Computed values

LAK on r²SCAN geometries gives an O atom (bonded to 2 In and 2 Zn; 2.75 Å from the defect) at interstitial H (charge +1; as a hydroxyl; nearest metals Zn at 2.5 Å, Zn at 2.5 Å, In at 2.6 Å, In at 2.8 Å and In at 3.1 Å) in amorphous InGaZnO4 (a-InGaZnO4) (remark: such values missed their lab check; a learned potential made the glass; includes a lasting rearrangement of the glass) a quadrupole coupling C_Q of ¹⁷O of -2.25 MHz.